DFT results

compound  space group  method  remark  energy of formation [eV/atom]
rhombohedral Fe1 O6 Rb2 Se2  R3̄m  DFT (r2SCAN)  -  -1.37
orthorhombic Pd1 Pt1 Te4  Pca2₁  DFT (PBEsol)  -  -0.32
monoclinic In6 N1 P2 Ti6  C2/m  PET-OMat-S (machine-learned potential)  -  -0.65
monoclinic Bi1 La1 O6 Pb2  C2/m  DFT (PBEsol)  -  -1.67
tetragonal Fe1 Mn1  P4/nmm  DFT (PBEsol)  -  0.06
Co2Au2InSb  P-6m2  DFT (r2SCAN)  doubtful: it includes the strain energy of another functional's geometry  0.30
tetragonal Pd1 Sn3 Sr1  I4mm  r2SCAN+rVV10+SOC  -  -0.62
C2H6Cu  P21/c  r2SCAN+D3(BJ)  -  0.13
rhombohedral Ag1 P1 Se2  R3̄m  DFT (PBEsol)  -  0.01
orthorhombic Ge3 Mg6 Si1  Immm  DFT (PBEsol)  -  -0.15
rhombohedral Fe2 Ga4 Ni1 Y1  R3̄m  SevenNet-l3i5 (machine-learned potential)  -  -0.34
trigonal C9 Si7  P3m1  SevenNet-l3i5 (machine-learned potential)  -  0.43
monoclinic C₆H₁₈F₂N₂Pd  C2/m  r2SCAN+rVV10  -  -0.40
orthorhombic As4 Cd1 Mg1 Si2  Aem2  DFT (PBEsol)  -  -0.15
monoclinic Cd5 S5 Se1 Sn1  Cm  DFT (PBEsol)  -  -0.53
hexagonal Cr1 N2 Zr1  P6̄  DFT (r2SCAN)  -  -0.96